Simulation summary

At the DFT (LDA) level, ordered Hf0.5Zr0.5N (R-3m) shows a volume of 11 Å³ per atom.
At the AK13 level, BiRuNb (F-43m) shows an electron effective mass of 0.32 electron masses.
At the vdW-DF2 level, Ga2Pd2YLa (P-3m1) shows a density of states within about 0.2 eV of the Fermi level of 0.866 states/eV per atom.
According to DFT-r2SCAN, Ba3P2Se8 (R-3m) has an electron effective mass of 0.26 electron masses.
At the DFT-r2SCAN level, Ca2SeF2 (Fmmm) shows a volume of 17 Å³ per atom.
At the HSE12s level, ordered YGa0.5Al0.5 (P4/mmm) (remark: without LO-TO splitting) shows a highest zone-center phonon of 230 cm⁻¹.
At the DFT-r2SCAN level, Zn3Pd2Sc (P6/mmm) shows a resistivity times mean free path, ρλ (along c) of 7.480 10⁻¹⁶ Ω m².
According to DFT-r2SCAN, RbP3 (I4/mcm) has a volume of 34 Å³ per atom.
According to HISS, PtMoHf2 (P4/mmm) has a theoretical band gap of 0.0 eV.
At the DFT-PBEsol level, HgNaSbS4 (I-4) shows a volume of 29 Å³ per atom.
At the DFT (LDA) level, AlRuTi6C4 (P-6m2) shows a theoretical band gap of 0.0 eV.
In the lab, GaSb (F-43m) shows a density of 5.619 g/cm³ (single crystal, 293 K). At the DFT-r2SCAN level, GaSb (R-3m) shows a lattice constant a of 4.344 Å, a lattice constant c of 21.34 Å, a density of 5.468 g/cm³, a mean distance to the nearest neighbour of 2.566 Å, a shortest distance from Ga to its first shell of neighbours of 2.464 Å and a longest distance from Ga to its first shell of neighbours of 2.668 Å.
At the DFT-PBEsol level, Ca4Si2Se7S (Pm) ((100)-plane biaxial strain: +0.8%) (remark: without LO-TO splitting) shows a highest zone-center phonon of 471 cm⁻¹.
At the DFT-PBEsol level, Sc2MgGeO6 (P-3m1) ((0001)-plane biaxial strain: +0.8%) (remark: without LO-TO splitting) shows a highest zone-center phonon of 766 cm⁻¹.
At the HISS level, YZnP (P-6m2) (remark: without LO-TO splitting) shows a highest zone-center phonon of 346 cm⁻¹.
At the optB88-vdW level, Zn2PdBa (R-3m) shows a lowest optical phonon at the zone centre (negative if imaginary) of 50.49 cm⁻¹.